V$_{Se}$ in MgHg$_3$Se$_4$ (P$\bar{4}$3m, No. 215) was studied in DD-RSH-CAM (remark: further charges may be stable), where its (+2/+1) thermodynamic transition level above the valence band edge equals 1.02 eV, its (+2/+1) thermodynamic transition level below the conduction band edge equals 0.01 eV, its (+1/0) thermodynamic transition level above the valence band edge equals 1.04 eV and its donor ionization energy (+1/0) equals 0.00 eV.
Within HSE, the Sr$_3$Ga$_2$As$_4$(001) surface (C2/c, No. 15) (outermost layer half a plane of Sr, subsurface GaAs, from the bulk band edges) is found to have a valence band maximum below the vacuum level of 3.6 eV.
The F$_{i}$–Mg$_{In}$ pair in bixbyite indium sesquioxide was studied in HSE (remark: Mg_In–F_i(0) can rearrange into a lower defect; Mg_In–F_i can rearrange into a lower defect; F_i can rearrange into a lower defect), where its pair binding energy (Mg$_{In}^{×}$ + F$_{i}^{×}$ -> (Mg$_{In}$–F$_{i}$)$^{×}$, positive means attraction) equals 0.34 eV.
Within r2SCAN+rVV10 with HSE06 band edges, Sn vacancy in BaSrSn2Se4 (P2/m) (site 1f at 0 0.5 0.5) (remark: further charges may be stable; By its imaginary polar vibration the perfect crystal would distort at 0 K, and these numbers are for the undistorted form) is found to have a no. of unpaired electrons for defect charge -1 of 1 and a no. of unpaired electrons for defect charge -2 of 0.00.